SevenNet-0 (machine-learned potential) run on Cu2GaO4Sc (space group P-3m1), neutral gallium on the scandium site, pure-element reservoirs, 32-atom supercell finished: energy of formation = 4.14 eV
DFT (LDA) run on NbW2MoS8 (space group P-6m2), neutral W vacancy, 36-atom cell, from the pure elements (remark: doubtful: it includes the strain energy of another functional's geometry) finished: energy of formation = 6.16 eV
DFT (r2SCAN) run on Hf3InN4 (space group Pm-3m), neutral hafnium on the indium site, pure-element reservoirs, 32-atom supercell finished: energy of formation = -4.56 eV
rev-vdW-DF2 run on hexagonal Ge2Bi2Te5 (space group P-3m1), neutral Te vacancy (next to 6 Ge), 36-atom cell, from the pure elements finished: energy of formation = 2.31 eV
SevenNet-l3i5 (machine-learned potential) run on O4SiSn (space group Cmmm), neutral vacant oxygen site (4-fold site), pure-element reservoirs, 24-atom supercell finished: energy of formation = 3.20 eV
MACE-MPA-0 (machine-learned potential) run on SiSn (space group Cm), neutral vacant tin site (site 2 of 5), silicon-rich, 30 atoms/cell finished: energy of formation = 1.50 eV
DFT-PBE run on B2Mo3 (space group P4/mbm), neutral vacant molybdenum site (12-fold site), molybdenum-rich, 30 atoms/cell finished: energy of formation = 1.38 eV
DFT-PBEsol run on Mn2Na14O9 (space group P-3), neutral vacant sodium site (site 1 of 3), pure-element reservoirs, 25-atom supercell finished: energy of formation = 0.19 eV
DFT-PBE run on AlCSSc (space group Pmm2), neutral aluminum on the scandium site, pure-element reservoirs, 32-atom supercell finished: energy of formation = 0.79 eV
PET-OMat-S (machine-learned potential) run on CdS2Zn (space group P3m1), neutral vacant zinc site (site 2 of 2), pure-element reservoirs, 32-atom supercell finished: energy of formation = 3.83 eV
PET-OMat-S+D3(BJ) (machine-learned potential) run on mixed-valence perovskite AuCl3Cs, neutral interstitial chlorine, pure-element reservoirs, 30-atom supercell finished: energy of formation = -0.02 eV
DFT-PBE run on AlGa5Ru6 (space group Pmmm), neutral vacant ruthenium site (next to 8 Ga), pure-element reservoirs, 24-atom supercell finished: energy of formation = 0.45 eV